Simulation summary

[DFT (r2SCAN)] NiBi in Cmcm, dilute Al solute (remark: it replaces Bi; with a chemical potential of 0.0 eV for the replaced atom): dissolution energy from the elemental solute = -0.41 eV
[r²SCAN+rVV10 with HSE06 band edges] cinnabar-type HgTe, lithium-for-mercury substitution (remark: further charges may be stable): (−/+) CTL above the VBM = 0.06 eV, (−/+) CTL below the CBM = 0.89 eV
[hybrid DFT (HSE06)] 4H-SiC, arsenic-beryllium pair (As_Si–Be_Si): E_bind (energy released on pairing) for p-type limit, E_F = E_v = 0.21 eV, E_bind (energy released on pairing) for E_F = E_v + E_g/2 = 0.98 eV, E_bind (energy released on pairing) for n-type limit, E_F = E_c = 0.98 eV, E_bind (energy released on pairing) for neutral defects = 3.35 eV
[r²SCAN on a learned potential's paths] perovskite YGaO3 in Pnma, Y migration by the vacancy mechanism, charge: 3, path: the easiest that leads in all three directions: energy barrier for 3D migration = 3.56 eV
[DD-RSH-CAM] chalcopyrite MgSnSb2, lithium-for-magnesium substitution: (−/0) CTL above the VBM = 0.02 eV, (−/0) CTL below the CBM = 1.10 eV
[hybrid DFT (HSE06)] monoclinic HfO2, calcium-yttrium pair (Ca_Hf–Y_Hf) (remark: the host may rearrange around Ca_Hf–Y_Hf(0)): M_tot (q = 0) = 1 Bohr magnetons
[DFT (r2SCAN)] GdRhSi in Pnma, (100) surface, ending in half a plane of Gd over half a plane of Gd and Rh: surface energy σ = 1.63 J/m2
[PBE0] InGaZnO4 in P2/m, gallium-vacancy pair (Ga_Zn–v_Zn), alloy in an ordered configuration: E_bind (energy released on pairing) for Ga_Zn⁺ + v_Zn²⁻ ⇌ (Ga_Zn-v_Zn)⁻ = 0.89 eV
[hybrid DFT (HSE06)] Tl2Nb6VCl18(10-11) in R-3, outermost layer Cl, subsurface V, from the bulk band edges: valence band maximum below the vacuum level = 5.32 eV
[r²SCAN with HSE06 band edges] TaVO5 in P21/c, silicon-for-vanadium substitution, Wyckoff 4e, x = 0.15, y = 0.74, z = 0.56 (remark: further charges may be stable): (−/0) CTL above the VBM = 0.94 eV, (−/0) CTL below the CBM = 2.67 eV
[hybrid DFT (HSE06)] β-Mn2V2O7(010) in C2/m, outermost layer Mn, subsurface 2 O, from the bulk band edges: electron affinity χ = 4.08 eV [measured: Mn2V2O7 (phase not stated): electron affinity = 3.9 eV (film, n-type, undoped, UPS and optical gap)]
[r²SCAN with HSE06 band edges] GaAlO3 in Pna21, silicon-for-aluminum substitution, Wyckoff 4a (0.18, 0.47, 0.2), at the chemical potential limit that most favors the defect: E_form at the VBM (q = +1) = -2.54 eV, E_form at the VBM (q = 0) = 2.72 eV, E_form at the VBM (q = -1) = 8.20 eV